formula & system & theory & isotropic hyperfine parameter a for ¹⁷O [MHz] & anisotropic ¹⁷O hyperfine coupling constant b (A∥ = a + 2b) [MHz] & quadrupolar coupling constant χ of oxygen-17 [MHz] & EFG asymmetry (Vxx − Vyy)/Vzz & spin density integrated over the atom's Voronoi cell [electrons] & l = 0 projected spin population in the atom's PAW sphere [electrons] \\
\hline
monoclinic hafnia & pair made of N substituting for O and Ba substituting for Hf, charge +2, spin 1/2, on the O site with 3 Hf at a mean 2.08 Å, about C1 symmetry, nucleus: O with 1 N at 1.36 Å, 2 Hf at 2.15 to 2.27 Å and 1 Ba at 2.54 Å, 1.36 Å from the atom with the most spin & HSE06 & -14.9 & -25.8 & -11.4 & 0.23 & 0.138 & 0.002 \\